Computed values

According to DFT-LDA, neutral V_C (site 2 of 3) in rhombohedral TiHf3C3N (R3m, rhombohedral) (cell size N_atoms = 32) has a near-Fermi-level density of states (DOS, window half-width ≈ 0.4 eV) of 0.229 states/eV per atom.

At the GGA-PBEsol level, neutral V_Ge (site 2 of 3) in trigonal SnSi3CGe3 (P3m1, trigonal) (cell size N_atoms = 32) shows a near-Fermi-level density of states (DOS, window half-width ≈ 0.4 eV) of 0.181 states/eV per atom.

At the r2SCAN meta-GGA level, neutral V_As (site 5 of 6) in monoclinic ordered ZrAs1.5P0.5 (Pm, monoclinic) (cell size N_atoms = 24) shows a near-Fermi-level density of states (DOS, window half-width ≈ 0.4 eV) of 0.285 states/eV per atom.

According to GGA-PBEsol, Cu_Mn in Cu3Au-type Ni3Mn (1-in-8 replacement) has a near-Fermi-level density of states (DOS, window half-width ≈ 0.4 eV) of 1.122 states/eV per atom, a near-EF spin polarization of 8.54 %, a net spin magnetisation per cell of 31.99 μB and a maximum spin magnetic moment on a single atom of 3.007 μB.

At the GGA-PBEsol level, neutral Ga_Ti in cubic TiGa3 (Pm-3m, cubic) (cell size N_atoms = 32) shows a near-Fermi-level density of states (DOS, window half-width ≈ 0.4 eV) of 0.487 states/eV per atom.

According to GGA-PBEsol, TiNbGe4 (F222) has a near-Fermi-level density of states (DOS, window half-width ≈ 0.4 eV) of 0.346 states/eV per atom.

According to r2SCAN meta-GGA, rhombohedral Ni4TiSi3 (R3, rhombohedral) has a near-Fermi-level density of states (DOS, window half-width ≈ 0.4 eV) of 0.562 states/eV per atom.

According to r2SCAN meta-GGA, Ta substituting for W in TiWN (P3m1) (1 in 9) has a near-Fermi-level density of states (DOS, window half-width ≈ 0.4 eV) of 0.422 states/eV per atom.

At the MS2 level, hexagonal Pt3Pd3Si2Ge (P-6, hexagonal) shows a near-Fermi-level density of states (DOS, window half-width ≈ 0.4 eV) of 0.186 states/eV per atom.

According to GGA-PBE, Ga_Si (6-fold site) in monoclinic IrPtSi2 (P2_1/m, monoclinic) (dopant: Ga, 12.5%) has a near-Fermi-level density of states (DOS, window half-width ≈ 0.4 eV) of 0.189 states/eV per atom.

At the GGA-PBEsol level, tetragonal ZrW2 (I4_1/amd, tetragonal) (with -2.4% equibiaxial strain applied parallel to (001)) shows a near-Fermi-level density of states (DOS, window half-width ≈ 0.4 eV) of 0.488 states/eV per atom.

According to GGA-PBE, Zr2AlN MAX phase has a near-Fermi-level density of states (DOS, window half-width ≈ 0.4 eV) of 0.382 states/eV per atom.

According to DFT-LDA, orthorhombic ordered Ga0.125Al0.875 (Cmmm, orthorhombic) has a near-Fermi-level density of states (DOS, window half-width ≈ 0.4 eV) of 0.393 states/eV per atom.

According to GGA-PBEsol, a neutral N vacancy in TiHfCN (P4/mmm) (32-atom cell) has a near-Fermi-level density of states (DOS, window half-width ≈ 0.4 eV) of 0.269 states/eV per atom.

At the vdW-DF level, WMo3N4 (P-6m2) shows a near-Fermi-level density of states (DOS, window half-width ≈ 0.4 eV) of 0.409 states/eV per atom.

At the GGA-PBEsol level, Nb_Mo (site 1 of 4) in orthorhombic TiMo7 (Cmmm, orthorhombic) (dopant: Nb, 7.14%) shows a near-Fermi-level density of states (DOS, window half-width ≈ 0.4 eV) of 0.585 states/eV per atom.

According to WC, Pb_Ga (next to 4 Bi) in trigonal InGa2SbBi2 (P3m1, trigonal) (1-in-8 replacement) has a near-Fermi-level density of states (DOS, window half-width ≈ 0.4 eV) of 0.162 states/eV per atom.

At the PW91 level, tetragonal ordered Hf0.25Zr0.25Ti0.5N (I-4m2, tetragonal) shows a near-Fermi-level density of states (DOS, window half-width ≈ 0.4 eV) of 0.403 states/eV per atom.

At the GGA-PBEsol level, Fe2P-type Pt2Ge shows a near-Fermi-level density of states (DOS, window half-width ≈ 0.4 eV) of 0.212 states/eV per atom.

At the revTPSS level, Br_S (4-fold site) in hexagonal CuS (dopant: Br, 16.7%) (remark: doubtful) shows a near-Fermi-level density of states (DOS, window half-width ≈ 0.4 eV) of 0.547 states/eV per atom.

At the rev-vdW-DF2 level, orthorhombic ordered Ta0.5Nb0.5WSe4 (Pmm2, orthorhombic) shows a near-Fermi-level density of states (DOS, window half-width ≈ 0.4 eV) of 0.383 states/eV per atom.

At the GGA-PBE level, Ta substituting for Zr (site 2 of 3) in HfZr3CN3 (R3m) (1 in 12) shows a near-Fermi-level density of states (DOS, window half-width ≈ 0.4 eV) of 0.305 states/eV per atom.

According to DFT-LDA, Ga_Ni in tetragonal PtNiCu6 (P4/mmm, tetragonal) (1-in-4 replacement) has a near-Fermi-level density of states (DOS, window half-width ≈ 0.4 eV) of 0.385 states/eV per atom.

At the SCAN level, orthorhombic ZrSc5GaTe2 (Amm2, orthorhombic) shows a near-Fermi-level density of states (DOS, window half-width ≈ 0.4 eV) of 0.830 states/eV per atom.